Simulation summary

PBE predicts that TaNb₃C₂N₂ (Pmm2, #25) (-1.5% equibiaxial strain in (100)) has an energy difference ΔE with respect to the unstrained lattice of 10.22 meV/atom and a mean in-plane normal stress in the tension-positive convention of -10.02 GPa.